r2SCAN molecular dynamics run on Ge(100)-(2×1), with one OH and one H on each dimer, and every OH on the same side of the row, recoil ejection of GeH from the surface, kick along the outward normal to the group GeH as a whole, which has 3 Ge-Ge bonds to the surface and whose Ge lies 2.12 Å below the highest atom, 1.28 nm² cell at 0 K, one trajectory after a recoil of 8.223 eV finished: largest force drawing GeH back toward the surface = 4.08 eV/Å, outward normal displacement Δz of GeH at the force maximum = 1.09 angstrom, polar ejection angle θ of GeH at the moment of escape = 29 deg, lateral KE of the ejected GeH as it comes clear = 0.24 eV, rotational and vibrational kinetic energy of GeH on leaving the surface = 0.41 eV, total kinetic energy of the slab atoms at the moment the GeH comes clear = 0.59 eV